Computed values

crystal & space group & method & remark & result \\
\hline
Hg$_2$O$_7$V$_2$ & C2/m & r2SCAN & - & harmonic average of the effective mass of holes over crystal directions 1.621 m_e \\
BaMgTe$_2$ & Pnma & PBEsol & - & harmonic average of the effective mass of holes over crystal directions 0.453 m_e; Hill shear modulus 14.26 GPa; VRH-averaged elastic modulus E 36.32 GPa; highest zone-center phonon frequency of the computed cell 284.4 cm^-1; Poisson's ratio (Hill) 0.273; aggregate compressional wave velocity V$_P$ 3.061 km s⁻¹ \\
GeInO$_3$ & P$\bar{3}$1m & LDA & - & harmonic average of the effective mass of holes over crystal directions 0.798 m_e \\
MgPb$_2$SSe$_2$ & Imm2 & LDA & - & harmonic average of the effective mass of holes over crystal directions 0.186 m_e \\
AsB$_4$P$_2$Sb & Amm2 & r2SCAN & - & harmonic average of the effective mass of holes over crystal directions 0.244 m_e \\
CaCd$_2$S$_4$Zn & R3m & r2SCAN & - & harmonic average of the effective mass of holes over crystal directions 0.663 m_e \\
CaCd$_2$Rb$_2$Te$_4$ & C2/m & PBEsol+D3 & - & harmonic average of the effective mass of holes over crystal directions 0.463 m_e \\
MgHg2Cl6 & C2/m & PBEsol+D3(BJ) & doubtful & harmonic average of the effective mass of holes over crystal directions 2.153 m_e \\
GaIn$_5$S$_3$Se$_3$ & P3m1 & r2SCAN+D3(BJ) & - & harmonic average of the effective mass of holes over crystal directions 0.306 m_e \\
HgMg$_2$N$_2$ & C2/m & r2SCAN & doubtful & harmonic average of the effective mass of holes over crystal directions 1.142 m_e \\
CsRbTl2Hg2S4 & P2 & optB88-vdW & - & harmonic average of the effective mass of holes over crystal directions 1.067 m_e \\
Cd$_4$S$_2$Se$_3$Zn & R3m & LDA & - & harmonic average of the effective mass of holes over crystal directions 0.160 m_e \\